Within harmonic transition-state theory on RPBE//rev-vdW-DF2, the reaction Ir(acac)(CO)2* → Ir(CH3C(O)CC(CH3)O)(CO)2* + H* on Ir(211) precovered with 2.2 B per nm² (1.82 nm² cell, acac: acetylacetonate) (remark: may be too fast, as any rise to the separated fragments isn't counted) is found to have a log10 of the forward rate constant in s⁻¹ at 200 °C of -3.2, a log10 of the forward rate constant in s⁻¹ at 300 °C of -0.6, a log10 of the forward rate constant in s⁻¹ at 400 °C of 1.3 and a log10 of the reaction probability per gas-surface collision at 300 °C of -3.2. Within r²SCAN+rVV10//rev-vdW-DF2, the Langmuir–Hinshelwood step Ni(CH$_{2}$CHCH$_{2}$)* + H* → Ni* + CH$_{3}$CHCH$_{2}$* on Al-terminated Ni$_{2}$Al$_{3}$(10$\bar{1}$1) (remark: this method puts whole depositions too far uphill) is found to have an energy of reaction with all species adsorbed separately of 0.43 eV. The reaction P=O + H2 → P(H)-OH of one molecule with one P=O bond in BPSG dielectric containing three boron and two phosphorus atoms per 14 silicon atoms (represented by Si$_{28}$B$_{6}$P$_{4}$O$_{75}$) (at one 1.45 Å bond picked as typical, with the attacked P bonded to O at 1.45, O at 1.56, O at 1.56 and O at 1.58 Å, and the double bond's O to 1 P, with the molecule beside it, before it reacts) was studied in r²SCAN+rVV10 (remark: the glass is a bond-switching model), where its distance from the attacked P to the double bond's O equals 1.45 Å, its interatomic distance from the attacked P center to the attacking H of the reacting molecule equals 3.11 Å, its H(attacking)–H(transferred) distance equals 0.74 Å and its interatomic separation of the double bond's O and the transferred H equals 2.17 Å. An O atom (bonded to 3 Hf at 2.03 to 2.14 Å; 2.8 Å from the defect's centre; 7.2 Å into the amorphous HfO2 from the interface) at an O vacancy (charge 0; 6.6 Å into the amorphous HfO2 from the interface) in a stack of HfO2 on Si(001) was studied in r²SCAN ΔSCF on HSE06 geometries (remark: atoms' shifts narrowly missed their lab check; one small model of the interface), where its XPS binding-energy shift of O 1s from the same atom's defect-free value equals -0.06 eV. Within r2SCAN, N on O's site next to Y on Hf's site in HfO2 [Pca21] (charge +1, at a 3-fold site of O, C1 symmetry, atom: the defect's N, with 1 O, 2 Hf and 1 Y as neighbours) is found to have an on-site IFC along the stiffest principal axis (rest of the lattice fixed) of 34.5 eV/Å², an intermediate principal value of the onsite force-constant tensor Φ$_{ii}$ (all other atoms clamped) of 17.5 eV/Å² and an on-site force constant along the softest direction (all other atoms fixed) of 6.30 eV/Å². Within r²SCAN+rVV10//rev-vdW-DF2, SiH$_{3}$N(CH$_{3}$)$_{2}$ adsorbate on delta-Ni$_{2}$Si(100) indexed with b < a < c, Ni termination, precovered with Si at 13.4 nm⁻² (slab cell with a surface area of 1.05 nm²) (remark: the same calculation in rev-vdW-DF2 missed its lab check on clean surfaces; the surface itself rearranges; an adsorbed state may be short-lived; it may split as it lands; the clean surface was searched harder than the layer; it binds differently on the clean surface) is found to have an adsorption energy penalty vs. the clean surface (positive = weaker binding) of 1.27 eV. An O atom (neighbours Ga at 1.87 Å (which has 4 O), In at 2.09 Å (5 O), In at 2.21 Å (7 O), Zn at 2.44 Å (5 O)) in amorphous In-Ga-Zn oxide (In:Ga:Zn = 1:1:2) (defect-free, quenched sample 5, 1 eV broadening, energy scale calibrated to ZnO's measured peak) was studied in r²SCAN with half a core hole (remark: such values missed their lab check; a learned potential made the glass), where its rising-edge energy at 0.25 Mb in the O K-edge absorption spectrum equals 531.19 eV, its centre of gravity of the oxygen K-edge X-ray absorption spectrum over 528–548 eV equals 538.79 eV, its O K-edge XAS peak position (1st of 2 peaks) equals 532.7 eV and its O K-edge photoabsorption peak location (no. 2 of 2) equals 538.2 eV. Within transition-state theory on r²SCAN+rVV10, the reaction Si2H6(g) → SiH3* + SiH3* (dissociative adsorption; SiH3 goes to the In atom and SiH3 to the P atom) at two bonded surface atoms (bare In and bare P) on clean InP(111)A-(2×2) surface (in-plane supercell area 1.80 nm²) (remark: this method missed its lab check on barriers) is found to have a common logarithm of the barrier-crossing frequency per free site, in s⁻¹, from the gas at 1 Torr and 400 °C of -5.8, a common logarithm of the barrier-crossing frequency per free site, in s⁻¹, from the gas at 1 Torr and 550 °C of -4.4, a common logarithm of the barrier-crossing frequency per free site, in s⁻¹, from the gas at 1 Torr and 700 °C of -3.4, a log10 k$_{ads}$→TS (k in s⁻¹) at 400 °C of 1.9, a log10 k$_{ads}$→TS (k in s⁻¹) at 550 °C of 3.7 and a log10 k$_{ads}$→TS (k in s⁻¹) at 700 °C of 5.0. A Si atom (bonded to 1 H at 1.57 Å, 2 O at 1.61 to 1.67 Å and 1 Zr at 2.83 Å; bonded to the added H; 0.2 Å into the amorphous SiO2 from the interface) at an O vacancy with added H (charge -1; 0.3 Å into the amorphous SiO2 from the interface) in a stack of o-Hf$_{0.5}$Zr$_{0.5}$O$_{2}$(100) on a-SiO$_{2}$ was studied in HSE06 ΔSCF (remark: atoms' shifts narrowly missed their lab check; one small model of the interface; the alloy is an ordered stand-in; atoms move off their sites; the frozen core made Si's shifts 12% too large in test molecules), where its XPS binding-energy shift of Si 2p from the same atom's defect-free value equals -2.24 eV. Within r²SCAN on r²SCAN+rVV10 geometries, an F atom (bonded to Xe) of intact adsorbed XeF2 on bare TiO$_{2}$ anatase (101) surface (coverage = 0.86/nm2) (remark: at best metastable, as a reacted form is lower; less sure, as electrons probably drifted into a level that the hole pulls down) is found to have a Bader charge on F in the core-hole state, including the charge of the hole of 0.05 e and an adsorbate's uptake of Bader electrons in response to core ionisation (overstates the charge transfer) of 0.33. the fourth transition state in the aqueous cleavage of the Si-O bond of Si(OH)$_{2}$F-OSi(OH)$_{3}$ (a cluster model of SiO$_{2}$) by water (6 further explicit waters, in pure water, associative path; at this point: Si-O breaks) was studied in ωB97M-V/SMD//B3LYP-D4, where its Si-O Wiberg bond order (bond to the leaving group) equals 0.10, its IAO net charge q(Si) of the central atom equals 1.98 e and its IAO atomic charge on the departing O atom equals -0.90 e. Within r²SCAN-D4//ωB97X-D3(BJ), the gas-phase dissociative electron attachment e⁻ + SbH2(OtBu) → SbH(OtBu) + H⁻ (remark: not checked against measurements) is found to have a 0 K thermochemical threshold energy of 1.92 eV. a substitutional Zr atom in the top layer of Ta(110) was studied in rev-vdW-DF2, where its vertical offset of Zr above the highest atoms of the clean substrate equals 0.24 Å, its off-site relaxation distance of zirconium equals 0.24 Å, its Zr–Ta NN distance equals 2.94 Å, its partial charge on Zr from Bader analysis equals 0.67 e and its largest shift in a host atom's position equals 0.08 Å. Within r²SCAN with semicore states, an O atom (bonded to 4 Zn at 1.94 to 2.05 Å) in Ga-Zn-O in the amorphous phase (Ga:Zn at. ratio 1:2) (undefected host, quenched structure no. 7) (remark: such values missed their lab check; a learned potential made the glass; the sign means little, as η is near 1) is found to have a ¹⁷O quadrupolar coupling constant C_Q of -2.97 MHz. Within r2SCAN, a carbon substitutional on aluminum in w-aluminium nitride (spin-polarized, total moment 1 μB at charge state -2 and 0 μB at charge state -3, not the lowest-energy structure but a metastable one at charge state -3) (remark: it has rearranged away from the named sites; one charge is never the lowest (negative U); such values missed their lab check) is found to have a relaxation energy in charge state -2, from the equilibrium geometry of charge state -3 of 1.24 eV and a relaxation energy in charge state -3, from the equilibrium geometry of charge state -2 of 1.78 eV. the vapor-phase oxidative addition (OA) step PtCl2(CO)2 + HI → PtHCl2I(CO)2 was studied in CCSD(T)//ωB97X-D3(BJ) (remark: the same calculation in ωB97M-V missed its lab check on transition metals' reaction enthalpies), where its heat of reaction ΔH at 298 K equals 52.7 kJ mol⁻¹.